| Compound | Symmetry | Theory | Absorptive part of the interband relative permittivity at 3 eV | Absorptive part of the interband relative permittivity at 5 eV |
|---|---|---|---|---|
| half-Heusler MgNiBi | F-43m | r²SCAN | 23 | 12 |